{"compound": "B2O6TiZn", "space_group": "No. 14", "system": "Al_Zn defect", "method": "r2SCAN with HSE06 band edges", "remark": "further charges may be stable", "emission width at 300 K (hole capture at charge 0) [eV]": 0.69}